DFT results

Calculations on the reaction RuO(EtCp)* → Ru(EtCp)* + O* on Ru(10-11) with harmonic transition-state theory on RPBE//rev-vdW-DF2 yield a log10(kf/s⁻¹) at 200 °C of 11.4, a log10(kf/s⁻¹) at 300 °C of 11.6, a log10(kf/s⁻¹) at 400 °C of 11.8 and a log10 kb (s⁻¹ per site, unit coverages) at 300 °C of 6.7.